Calculated properties

- HfO₂(001) (monoclinic, fluorinated, bridging F: 7.6 nm⁻²), O atom (bonded to C; one of 4 alike) of intact adsorbed Mo(CO)6, at a coverage of 0.95/nm²: r²SCAN on r²SCAN+rVV10 geometries (remark: one of several forms of this termination; the surface is metastable, as it has a lower form) ground-state Bader charge of O -1.13 e, final-state Bader charge of O, including the core-hole charge -0.67 e, Bader electron gain ΔN of the adsorbate in response to core ionization (overestimates the transferred charge) 0.06, peak-to-peak variation of the initial-state oxygen 1s shift among like atoms 0.25 eV